compound; symmetry; system; expt.; theory; remark; static relative permittivity
scandium oxide (Sc2O3); C2/m, no. 12; -; Sc2O3 (bixbyite, Ia-3): static permittivity = 14; GGA-PBEsol; -; 20.1
CdMg2S4Sn; C2/m, no. 12; -; -; GGA-PBEsol; -; 36.7
B3 aluminum phosphide; -; -; static permittivity = 9.8 (zincblende, 298 K); GGA-PBEsol; -; 10.5
Al3As4In2P; Imm2, no. 44; biaxial ε_∥ = +2%, (001) plane; -; GGA-PBEsol; doubtful; 13.8